Simulation summary

Within HSE06 hybrid DFT, Pb2CdS2Se (P1) is found to have a theoretical energy band gap of 1.5 eV.
LiNaLa2Sr2S2Se4 (Amm2, no. 38) was studied in DFT (PBEsol), where its bulk modulus B0 equals 44 GPa.
Within DFT (PBEsol), Zn2Cd2SeTe3 (Pmm2, no. 25) (remark: without LO-TO splitting) is found to have a highest phonon wavenumber at q = 0 (without LO–TO splitting) of 193 cm^-1.
Mg2Cd2S3Se (Pmm2, no. 25) was studied in WC, where its CBM effective mass equals 0.17 m0.
Within r²SCAN+D3(BJ), SnNb3S7Se (P3m1, no. 156) is found to have a mass per unit volume of 4.705 g/cc, a mean nearest-neighbour (NN) spacing of 2.512 Å, a length of lattice vector a of 3.410 Å, a lattice parameter c of 24.57 Å and an average of the 6 shortest interatomic distances from the Nb site of 2.508 Å.
Within r2SCAN meta-GGA, ordered Ga0.5In0.5N (Pmn21, no. 31) is found to have a mean atomic volume of 13 Å³/atom.
Within BEEF-vdW, YPt2Li (I4/mmm) is found to have a formation enthalpy of -0.9 eV atom⁻¹.
Within BEEF-vdW, CoFe2Ge (F-43m, no. 216) (remark: without LO-TO splitting) is found to have a highest phonon wavenumber at q = 0 (without LO–TO splitting) of 255 cm^-1.
Within r2SCAN meta-GGA, Hf2GaN (P63/mmc) (remark: without LO-TO splitting) is found to have a highest phonon wavenumber at q = 0 (without LO–TO splitting) of 533 cm^-1.
Within DSH, Ca2SrTe3 (P-3m1, no. 164) is found to have a theoretical energy band gap of 2.7 eV.
Ba2SrSeO6 (Fm-3m) (on the lattice of Ba2CaSeO6) was studied in HSE06 hybrid DFT, where its theoretical energy band gap equals 5.3 eV.
Within DFT-LDA, Ga2Mn4VTa (I4/mmm, no. 139) (remark: doubtful) is found to have an average DOS within approximately ±0.2 eV of the Fermi level of 0.722 states/eV per atom, a spin polarisation near the Fermi level of -66.05 % and a maximum local spin moment of 1.469 Bohr magnetons.
Within r²SCAN-L, chalcopyrite MgGeAs2 is found to have a formation enthalpy of -0.3 eV atom⁻¹.
Within SCAN, TiAg5 (P4/mmm) (remark: doubtful: it includes the strain energy of another functional's geometry) is found to have a formation enthalpy of 0.0 eV atom⁻¹.
V2WTaGe2 (P4mm, no. 99) was studied in DFT (PBEsol), where its formation enthalpy equals -0.2 eV atom⁻¹.
Within DFT (PBEsol), RbHI2 (I4/mcm) is found to have a mean atomic volume of 37 Å³/atom.